At the HSE06 on r2SCAN geometries level, an O atom (bonded to 1 In and 2 Ga; 3.98 Å from the defect) at interstitial H (charge -1; as a hydroxyl; nearest metals Ga at 2.4 Å, Zn at 2.6 Å, In at 3.0 Å, Ga at 3.1 Å and Ga at 3.5 Å) in amorphous multicomponent oxide with In, Ga and Zn cations in a mole ratio of 1:2:1 (remark: such values missed their lab check; a learned potential made the glass; it may ionize in a larger cell; metals trap two of the electrons, and in HSE06 such forms are almost never as stable as charge +1) shows a quadrupole coupling C_Q of ¹⁷O of -5.27 MHz.
According to r2SCAN meta-GGA, the hydrogen-vacancy pair (H_i–Vac_La) in rhombohedral perovskite AlLaO3 (charge -2, C2 symmetry, local vibrational mode: the 2nd highest of 2, a bend or wag of H across its bond to O) has a share of the mode's kinetic energy (on the defect's H) of 0.88, a share of the mode's kinetic energy (on an O 0.97 Å from the defect's H) of 0.07 and an angle of the motion from the c axis (for the defect's H) of 55 degrees.
At the ωB97M-V/SMD//B3LYP-D4 level, Mo–O bond cleavage in MoO2(OH)-OMoO2OH (a cluster model of MoO3) by HF in aqueous solution (1 further explicit water, etchant at 1 mol/L, a path on which the metal first binds the new group) (remark: this method missed its lab check; no saddle was found, so a constrained structure stands in for it; includes the metal's uptake of water; the metal may hold too few waters; forms with a further bridge, which can be much lower, were left out) shows a Gibbs energy of the second transition state relative to the separated reactants (Mo-O breaks, 25 °C) of 26.9 kJ/mol.
According to rev-vdW-DF2, a stack of 6 WS2 monolayers in AbA BcB CaC BcB AbA BcB order (sites lettered from the bottom, anions in capitals) (remark: not checked against measurements) has a lattice constant (fixed at the lone layer's) of 3.170 Å, an electrostatic potential step (vacuum above minus below) of -61.0 mV and an out-of-plane 2D polarization (positive upward) of -0.540 pC/m.
According to r2SCAN+rVV10//rev-vdW-DF2, the dissociation of adsorbed AlH3Cl into adsorbed AlH3 and Cl on the Al/Ru-terminated RuAl(110) surface (remark: this method puts whole depositions too far uphill; the slab's lower magnetic state isn't used) has a reaction energy (each species adsorbed separately) of -0.27 eV.
According to B3LYP-D4/C-PCM, the second transition state in the aqueous oxidation of the Si-H bond of Si(GeH3)3-H (a cluster model of SiGe) by H2O2 with F⁻ (3 further explicit waters, etchant at 1 mol/L, its parts already together, multistep oxidation; at this point: H-O forms, Si-H breaks, O-O breaks and H transfer) has a Si-H distance (bond to the leaving group) of 1.629 Å and a magnitude of the imaginary frequency of 707 cm-1.
At the harmonic transition-state theory on rev-vdW-DF2 level, the reaction cyclo[C(CH3)(NCH3)N(CH3)SiH2]* → SiH2C(CH3)(NCH3)2* on Ni/Si-terminated NiSi(010) (axes b < a < c) (remark: this method missed its lab check on barriers; the barrier may be far too high, as the path may not begin at the reactant's lowest pose; only an estimate, as no saddle converged) shows a log10 of the backward rate constant in s⁻¹ (300 °C) of 4.2.
At the r2SCAN+rVV10 level, the reaction Sn (adatom) + Ga (top layer) → Sn (top layer) + Ga (adatom) (incorporation of an adatom) on clean GaSb(110) (1.58 nm² cell) shows a mean length of the Sn atom's bonds to the host (as an adatom) of 3.22 Å and a mean length of the Sn atom's bonds to the host (in the top layer) of 2.86 Å.
At the r2SCAN meta-GGA level, N on C's site with added H near the interface of nitrided SiO2 on the polar faces of 4H-SiC (3.8 Å into the 4H-SiC from interface 1, the Si face, (0001), of 4H-SiC against nitrided SiO2) (remark: one site in one model; not checked against measurements) shows a passivation reaction energy (negative if exothermic) exchanging atoms with H2 molecules (Fermi level at mid-gap of 4H-SiC) of 1.65 eV.
According to r2SCAN+rVV10, an interstitial O defect in the near-interface region of an amorphous SiO2/monolayer MoS2 stack (0.1 Å into the monolayer MoS2 from interface 1, bonded to 1 S at charge 0, bonded to 1 S at charge -2, Fermi level at the VBM of monolayer MoS2, against O2 molecules) (remark: one site in one model; not checked against measurements) has a formation energy (charge 0) of -0.81 eV.
At the RPBE on rescaled r2SCAN geometries level, cleavage fracture on a (100) plane decorated with Ta_Ti substitutional defects in TiN [Fm-3m] (2.79 Ta per nm² or 1 per 4 primitive cells of the plane, neutral cell, cut between atomic planes 2.12 Å apart, with Ti and N outermost on both sides) (remark: not checked against measurements) shows a change in the rigid work of separation per Ta atom (from the pure crystal's) of -0.05 eV, a peak traction (in rigid separation, estimated at r2SCAN's peak opening) of 27.2 GPa and a relative change in the peak traction (from the pure crystal's, estimated at r2SCAN's peak opening) of 0.8 %.
At the HSE06 hybrid DFT level, interstitial molecular N2 in amorphous indium gallium oxide (In:Ga = 1:2) (remark: a learned potential made the glass; not checked against measurements; a lower hop is often missed; one hop doesn't show how mobile it is) shows a standard deviation over sites beside voids of the lowest single-hop barrier (charge 0, N2 moves to another place) of 0.71 eV.
At the HISS level, an O vacancy with added NH near the interface of monoclinic HfO2(001) on amorphous SiO2 (0.7 Å into the monoclinic HfO2 from interface 1) (remark: one site in one model; the passivant doesn't stay bonded at the defect; the defect moves or rebonds away from this site; includes a wider rearrangement of the stack; the same calculation in HSE06 missed its lab check) shows a transition level above valence band of monoclinic HfO2 (+5/+4) of 1.06 eV.
According to DFT (PBEsol), HfO2 (polar orthorhombic Pca2₁) doped with Gd on 6.25% of the cation sublattice and charge-balanced by vacancies on 1.56% of O sites (clamped to the polar phase's (111) plane at +1% biaxial strain, in its own lowest orientation, one quasi-random Hf30Gd2O63 cell) (remark: not checked against measurements) has an energy relative to the polar Pca21 film of 0.0 meV per formula unit.
According to r2SCAN+rVV10 on rev-vdW-DF2 geometries, an ordered monolayer of the amine C4H11N (R-NH2 → RNH2*, R = butyl) on bare Ag(111) substrate (4.63 molecules per nm², 1 per cell) (remark: not checked against measurements) has a reaction energy per molecule (from the uncoated surface and the gas, negative if favourable) of -0.78 eV and a work function of the uncoated surface of 4.53 eV.
At the r2SCAN with half a core hole level, an O atom (of a hydroxyl; neighbours Zn at 1.98 Å (which has 4 O), Zn at 2.07 Å (5 O), Zn at 2.40 Å (5 O); H at 0.977 Å; 0.98 Å from the defect) at interstitial H (charge +1; as a hydroxyl; nearest metals Zn at 2.4 Å, Zn at 2.5 Å, Zn at 2.6 Å, Zn at 2.8 Å and Zn at 2.8 Å) in amorphous Ga-Zn-O with Ga:Zn = 1:5 (1 eV broadening, energy scale calibrated to ZnO's measured peak) (remark: such values missed their lab check; a learned potential made the glass) shows an onset of the O K-edge absorption (where the cross-section reaches 0.25 Mb) of 533.50 eV, a centroid of the O K-edge absorption (over 528 to 548 eV) of 540.11 eV, a peak energy of the O K-edge absorption (1st of 5 peaks) of 536.0 eV, a peak energy of the O K-edge absorption (2nd of 5 peaks) of 537.7 eV, a peak energy of the O K-edge absorption (3rd of 5 peaks) of 540.8 eV and a peak energy of the O K-edge absorption (4th of 5 peaks) of 542.7 eV.
At the HSE06 hybrid DFT level, the V_O + 2H defect close to the β-Ga2O3(-201)/amorphous SiO2 interface (1.0 Å into the β-Ga2O3 from interface 1) (remark: one site in one model; the passivant doesn't stay bonded at the defect; the defect moves or rebonds away from this site; its depth differs with its charge) shows a net spin moment (charge state +3) of 1 μB and a largest Hirshfeld spin of one atom, on Ga (charge state +3) of 0.57 μB.
According to r2SCAN+rVV10, SiMe3(NMe2) adsorbed on bare zinc-blende ZnS(110) (coverage 0.82 per nm², intact) has a net Bader charge on the adsorbate of 0.09 e and a vacuum level shift on adsorption of -1.04 eV.
At the HSE06 hybrid DFT level, a vacancy of Mo beside O on Se's site in free-standing monolayer 2H-MoSe2 (remark: not checked against measurements) shows a binding energy (positive if they attract) (between neutral defects) of 0.34 eV.
According to ωB97M-V/C-PCM//B3LYP-D4, the aqueous reaction of water with the Y2O3 model cluster Y(OH)F(H2O)-OY(OH)2(H2O) that breaks the Y–O bond (3 further explicit waters, in pure water, hydrolysis) (remark: this method missed its lab check; includes the metal's uptake of water; the metal may hold too few waters; forms with a further bridge, which can be much lower, were left out) has a Gibbs energy of the transition state relative to the separated reactants (Y-O breaks, 25 °C) of -77.0 kJ/mol and a Gibbs energy of the product complex relative to the separated reactants (25 °C) of -87.1 kJ/mol.
According to RPBE on r2SCAN+rVV10 geometries, In adatom on freestanding pristine h-BN monolayer, biaxially stretched by 4% (remark: the same calculation in r2SCAN+rVV10 missed its lab check) has a binding energy (at its deepest site, against the free atom, positive if bound) of -0.09 eV and an energy relative to the free atom (at the transition state for passing through) of 8.27 eV.
According to r2SCAN meta-GGA, Ni interstitial at the Ga core of the perfect 60° dislocation in GaP [F-43m] (Burgers vector 1/2⟨110⟩, line along ⟨110⟩, glide plane (111), core structure: glide set, with a 5/7 ring and a single period, one defect per 15.4 Å of line) has a distance from Ni to its nearest atom (in the bulk, charge 0) of 2.26 Å, a Löwdin charge of Ni (in the bulk, charge 0) of 0.52 e and a relaxation volume (in the bulk, charge 0) of 6.0 Å³.
According to PBEsol ΔSCF on r2SCAN+rVV10 geometries, a C atom (bonded to 3 H and N; one of 8 alike) of intact adsorbed Ti(NMe2)4 on bare C54-TiSi2(001) (coverage 0.64 per nm²) (remark: not checked against measurements; the thin slab distorts; the surface is metastable, as it has a lower form; partly dissociated, with a bond stretched by over 18%) has a core-level C 1s binding-energy shift (relative to C bonded to 3 H and N in gaseous Ti(NMe2)4, a mean over 8 such atoms, after adding the adsorbate-free surface's work function) of -1.53 eV.
According to rev-vdW-DF2//r2SCAN+rVV10, the reaction Hf* + 4 F* + 3 SiI4(g) → Hf vacancy + HfFI3(g) + 3 SiFI3(g) at a top Hf atom (originally bonded to 6 F) on amorphous HfOF2 (1.39 nm² cell) (remark: r2SCAN+rVV10 missed its lab check on which materials etch; one site of one small amorphous model) has an overall reaction energy per atom removed of 1.84 eV.
At the r2SCAN ΔSCF on r2SCAN+rVV10 geometries level, a C atom (in C9H24N3Zr; bonded to 2 H, N and C; one of 3 alike) of the adsorbed product of the step O-H* + Zr(NEtMe)4 → O-Zr(NEtMe)3* + HNEtMe on hydroxylated m-ZrO2(001) slab with 7.5 bridge-bonded OH per nm² of surface (coverage 0.93 per nm²) (remark: not checked against measurements; the product may have lower forms) shows a core-level C 1s binding-energy shift (relative to C bonded to 2 H, N and C in gaseous Zr(NEtMe)4) of -0.33 eV, an initial-state part of the C 1s shift (relative to C bonded to 2 H, N and C in gaseous Zr(NEtMe)4) of 0.72 eV and a final-state (screening) part of the C 1s shift (relative to C bonded to 2 H, N and C in gaseous Zr(NEtMe)4) of -1.05 eV.
According to rev-vdW-DF2, Al(C2H5)3 on Al/Sc-terminated Al3Sc(111) with 2.5 Me-amd nm⁻² preadsorbed (2.03 nm² cell, Me-amd: N,N'-dimethylacetamidinate) (remark: the layer rearranges into a higher form than its reference, and a lower one may exist) has a net Bader charge on the adsorbate of -0.34 e, a work function change on adsorption of 0.25 eV and a highest harmonic wavenumber of the adsorbate of 2997 cm-1.
At the DD-r2SCAN level, C on O's site next to Y on Al's site in α-Al2O3 [R-3c] (in its lowest form at each charge) (remark: not checked against measurements) shows a transition level above valence band (0/-1) of 5.16 eV, a pressure coefficient of the transition level's height above the valence band (0/-1) of 12 meV/GPa and a pressure coefficient of the transition level's depth below the conduction band (0/-1) of 38 meV/GPa.
At the HSE06-D3(BJ)//r2SCAN+rVV10 level, the reaction La* + Cl* + HBr(g) → LaBr* + HCl(g) at a top La atom (originally bonded to 8 Cl) on LaCl3(10-10) (1.96 nm² cell) (remark: not checked against measurements) shows a reaction energy of the ligand's uptake of -0.14 eV.
At the r2SCAN+rVV10 level, the reaction In-O + H2 → In-H + H-O of one molecule with one In-O bond in InGaZnO4 glass (at one 2.09 Å bond picked for a low transition state, with the attacked In bonded to 5 O, and the leaving O to 1 Zn and 2 In at angles of 93° and 132° to the bond) (remark: barely checked against measurements; a learned potential made the glass; other bonds change too; probably about 0.2 eV too low, to judge by coupled cluster on molecules; the search is unsure in glasses with a metal; reducing the cations instead may be far more favourable) shows an activation barrier (from the molecule's lowest state beside the bond) of 0.20 eV.
At the DFT (PBEsol) level, Y,Mo co-doped antipolar orthorhombic Pbca Hf0.5Zr0.5O2 with 12.5% Y and 6.25% Mo on the cation sites (stress-free, one quasi-random Hf13Zr13Y4Mo2O64 cell) (remark: not checked against measurements) shows a shortest edge of the pseudocubic cell of 5.040 Å, a middle edge of the pseudocubic cell of 5.086 Å and a longest edge of the pseudocubic cell of 5.253 Å.
At the optB88-vdW//rev-vdW-DF2 level, CHCNH(ads) → CHCN(ads) + H(ads) on Al/Cu-terminated η2-CuAl(001) in the b < c < a axis setting (remark: the same calculation in rev-vdW-DF2 missed its lab check) shows an activation barrier from the adsorbed reactant of 0.75 eV.
According to r2SCAN meta-GGA, N migration by the interstitial mechanism in Ta2AlC [P63/mmc] (at the highest saddle for diffusion in three dimensions, N next to 6 Ta, host C displaced off the lattice sites) has a Bader charge of N of -1.77 e and a Bader volume of N of 9.6 Å³.